Compound, Symmetry, Case, Functional, Remark, E_surf [J/m^2]
Ag2 Mg1 S1 Se3 Si1(001) surface, Cm, -, DFT (r2SCAN), -, 0.32
Ca2 P2 Se6(10-2) surface, P2₁/c, -, DFT (r2SCAN), -, 0.26
Ga-1212 (Sr₂YCu₂GaO₇), -, (301) slab, DFT (r2SCAN), may be polar, 1.32
Li2TlBi, Fm-3m, (111) surface, DFT (r2SCAN), -, 0.34
TiZn2Sn, P4/mmm, (001) surface, DFT (r2SCAN), -, 1.16
Al1 Ca2 O5 V1(010) surface, Ima2, -, DFT (r2SCAN), -, 1.51
Au3 Pd7(510) surface, C2/m, -, DFT (r2SCAN), -, 1.36
PbVO3, P4mm, (111) surface, DFT (r2SCAN), may be polar, 0.80
Fe3 Ge1(211) surface, Pm-3m, -, DFT (r2SCAN), -, 1.99
rosiaite-type strontium metaantimonate(10-11) surface, -, -, DFT (r2SCAN), -, 0.99
marcasite-type FeP2, Pnnm, "(001) surface, no spin", DFT (r2SCAN), -, 2.00
monoclinic K2TeBr6, P21/c, (10-1) surface, r2SCAN+rVV10, -, 0.19
Si1 Te4 Zn2(100) surface, I-42m, -, r2SCAN+rVV10, -, 0.44
Al1 Fe1 O5 Ti1(100) surface, Cmc2₁, -, DFT (r2SCAN), -, 1.06
Ag1 Sn2 Te3(01-11) surface, P-3m1, -, DFT (r2SCAN), -, 0.30
I1 N1 Ra1 Sr1(01-15) surface, R-3m, -, r2SCAN+rVV10, may be polar, 0.47
fluorite-type radium fluoride(331) surface, -, -, DFT (r2SCAN), -, 0.41
SrZr(BO3)2, R-3, (10-17) surface, DFT (r2SCAN), perhaps lowered by a distortion, 0.79
diphosphorus tetrabromide(01-1) surface, P-1, -, r2SCAN+D4, -, 0.10
Cd1 In1 Sb1 Te1(01-15) surface, R3m, -, r2SCAN+rVV10, may be polar, 0.60
C3 K4 N6 Sr1(321) surface, Im-3m, -, r2SCAN+rVV10, -, 0.79
C6H14N4, C2/c, (11-1) surface, r2SCAN+rVV10, -, 0.13
double perovskite lanthanum magnesium titanate(111) surface, -, -, DFT (r2SCAN), perhaps lowered by a distortion, 1.21
B2 ScAl(110) surface, -, -, DFT (PBEsol), -, 1.42